amorphous In-Ga-Zn-O (In:Ga:Zn = 5:1:6), O atom (bonded to 2 In and 2 Zn; 2.93 Å from the defect) at an O vacancy holding one H (charge +1; as H on metal; the missing O was bonded to 1 In and 3 Zn; nearest metals Zn at 1.8 Å, In at 2.1 Å, Zn at 2.4 Å, Zn at 2.4 Å and In at 3.6 Å); HSE06 on r2SCAN geometries (remark: such values missed their lab check; a learned potential made the glass); ¹⁷O NMR quadrupolar coupling parameter C_Q 1.21 MHz
gas-phase dissociative electron attachment e⁻ + GeMe3(SiMe3) → GeMe2(SiMe3)⁻ + CH3; B2GP-PLYP-D3(BJ)//ωB97X-D3(BJ) (remark: not checked against measurements); thermochemical onset at 0 K 1.93 eV
capture of a free electron by vapor-phase ZnCl(NSi₂H₆) with dissociation to ZnCl⁻ + NSi₂H₆; ωB97M-V//ωB97X-D3(BJ) (remark: not checked against measurements); thermochemical onset at 0 K 1.70 eV
gaseous Mo(EtCp)2, name: bis(ethylcyclopentadienyl)molybdenum; ωB97M-V//ωB97X-D3(BJ); cation energy change on optimisation from the neutral molecule's geometry -0.16 eV; negative-ion energy change on relaxing from the neutral's geometry -0.03 eV